Computed values

Mg$_3$Si$_6$P$_8$ (P4$_3$32), C$_\text{P}$, site 8c at 0.35 0.35 0.35 by r2SCAN with HSE06 band edges → transition level above valence band (+1/0) 0.67 eV, transition level below conduction band (+1/0) 2.02 eV, transition level above valence band (0/-1) 0.69 eV, transition level below conduction band (0/-1) 2.00 eV
La$_2$TiO$_5$ (Pnma), Va$_\text{O}$, site 4c at 0.26 0.25 0.38 by HSE06 (remark: further charges may be stable) → transition level above valence band (+2/0) 4.15 eV, transition level below conduction band (+2/0) 0.98 eV
4H-SiC (P6$_3$mc), Al$_\text{Si}$-O$_\text{i}$ associate by r2SCAN → transition level above valence band (+1/0) -0.02 eV, transition level above valence band (0/-1) 1.11 eV, transition level above valence band (-1/-3) 2.44 eV
Ba$_2$CaUO$_6$ (C2/m), Va$_\text{U}$ by HSE06 → transition level above valence band (+3/+2) 0.77 eV, transition level below conduction band (+3/+2) 3.35 eV, transition level above valence band (+2/0) 2.10 eV, transition level below conduction band (+2/0) 2.02 eV, transition level above valence band (0/-2) 2.13 eV, transition level below conduction band (0/-2) 1.98 eV
SrSeO$_3$ (P2$_1$/m), Va$_\text{O}$, site 2e at 0.83 0.25 0.89 by DD-RSH-CAM → transition level above valence band (+2/+1) 2.53 eV, transition level below conduction band (+2/+1) 4.26 eV, transition level above valence band (+1/0) 3.00 eV, transition level below conduction band (+1/0) 3.80 eV
BN (F$\bar{4}$3m), Va$_\text{B}$-H$_\text{i}$ associate by PBE0 → transition level above valence band (+1/0) 0.73 eV, transition level above valence band (0/-1) 2.28 eV, transition level above valence band (-1/-2) 2.92 eV
baddeleyite-type HfO$_2$, In$_\text{Hf}$-Ta$_\text{Hf}$ associate by HSE06 → transition level above valence band (+1/0) 0.34 eV, transition level below conduction band (+1/0) 5.35 eV, transition level above valence band (0/-1) 4.77 eV, transition level below conduction band (0/-1) 0.91 eV, transition level above valence band (-1/-2) 5.39 eV, transition level below conduction band (-1/-2) 0.30 eV
ottemannite Sn2S3 (Pnma), interstitial H by r2SCAN+rVV10 with HSE06 band edges (remark: further charges may be stable) → transition level above valence band (+1/-1) 0.99 eV, transition level below conduction band (+1/-1) 0.26 eV
hexagonal GeO$_2$, Al$_\text{Ge}$-F$_\text{O}$ associate by r2SCAN → transition level above valence band (+1/0) 0.04 eV
ordered Hf$_{0.25}$Zr$_{0.75}$O$_2$ (P1), Zr$_\text{Hf}$ by r2SCAN with HSE06 band edges (remark: further charges may be stable) → transition level above valence band (+2/0) 0.53 eV, transition level below conduction band (+2/0) 5.01 eV
alpha-HgS, P$_\text{S}$ by r2SCAN+rVV10 with HSE06 band edges → transition level above valence band (0/-1) 0.85 eV, transition level below conduction band (0/-1) 1.36 eV
β-Ga$_2$O$_3$ (C2/m), S$_\text{O}$-O$_\text{i}$ associate by r2SCAN → transition level above valence band (0/-2) 3.19 eV
Zn2YLaAs2O2 (P4mm), Al_Zn defect by HSE06 → transition level above valence band (+1/0) 1.57 eV, transition level below conduction band (+1/0) 0.00 eV
Bi3Al5O12 (Ia-3d), interstitial Bi by r2SCAN with HSE06 band edges → transition level above valence band (-1/-3) 3.18 eV, transition level below conduction band (-1/-3) 1.19 eV
S$_2$I$_2$O$_{11}$ (P2$_1$/c), N$_\text{O}$, site 4e at 0.25 0.22 0.81 by r2SCAN+rVV10 with HSE06 band edges → transition level above valence band (+1/0) 0.75 eV, transition level below conduction band (+1/0) 3.58 eV, transition level above valence band (0/-1) 2.03 eV, transition level below conduction band (0/-1) 2.30 eV
Ag$_2$CdZn$_3$Ga$_2$S$_8$ (P1), Li$_\text{Zn}$, site 1a at 0.49 0.83 0.76 by HSE06 → transition level above valence band (+1/0) 0.08 eV, transition level below conduction band (+1/0) 2.58 eV, transition level above valence band (0/-1) 0.13 eV, transition level below conduction band (0/-1) 2.53 eV
YBi(PO$_4$)$_2$ (I$\bar{4}$m2), Va$_\text{O}$, site 8i at 0.32 0 0.1 by HSE06 (remark: further charges may be stable) → transition level above valence band (+2/0) 2.90 eV, transition level below conduction band (+2/0) 3.34 eV, transition level above valence band (0/-1) 4.99 eV, transition level below conduction band (0/-1) 1.26 eV, transition level above valence band (-1/-2) 5.29 eV, transition level below conduction band (-1/-2) 0.95 eV
CsKZrS$_3$ (C2/c), Va$_\text{S}$, site 4e at 0 0.79 0.25 by r2SCAN+rVV10 with HSE06 band edges (remark: further charges may be stable) → transition level above valence band (+2/+1) 1.67 eV, transition level below conduction band (+2/+1) 1.33 eV, transition level above valence band (+1/0) 2.35 eV, transition level below conduction band (+1/0) 0.65 eV
ScVO$_2$(SeO$_3$)$_2$ (P2$_1$/c), H$_\text{i}$ by HSE06 → transition level above valence band (+1/0) 1.52 eV, transition level below conduction band (+1/0) 2.43 eV
BiScTe$_3$ (R3m), Bi$_\text{Te}$, site 3a at 0 0 0.39 by DD-RSH-CAM → transition level above valence band (0/-1) 0.00 eV, transition level below conduction band (0/-1) 1.24 eV
SrIn2P2 (P63/mmc), Ge on P's site by r2SCAN+rVV10 with HSE06 band edges → transition level above valence band (0/-1) 0.01 eV, transition level below conduction band (0/-1) 1.01 eV
SrCuScS3 (Cmcm), Cu vacancy by r2SCAN with HSE06 band edges → transition level above valence band (0/-1) 0.03 eV, transition level below conduction band (0/-1) 1.86 eV
BaPr$_2$Sc$_2$O$_7$ (P4$_2$/mnm), N$_\text{O}$, site 8j at 0.31 0.31 0.29 by DD-RSH-CAM (remark: 4f levels left out) → transition level above valence band (+3/+2) 2.05 eV, transition level below conduction band (+3/+2) 4.35 eV, transition level above valence band (0/-1) 3.04 eV, transition level below conduction band (0/-1) 3.36 eV
Tb3CuSiSe7 (P63), antisite copper on the terbium sublattice by DD-RSH-CAM (remark: further charges may be stable; 4f levels left out) → transition level above valence band (-1/-2) 1.47 eV, transition level below conduction band (-1/-2) 1.08 eV